Simulation summary

Zr4C3O (Cmmm) | SevenNet-0 (machine-learned potential) | ΔE_f -1.37 eV/atom
CdSiP2 (I-42d) | PET-OMAD-S (machine-learned potential) | ΔE_f -0.21 eV/atom; vs experiment: formation enthalpy = -108.8 kJ/mol